DFT results

r²SCAN gives the (331) surface of AuBe2 intermetallic (space group Fd-3m, cubic) a surface energy of 1.7 J/m^2.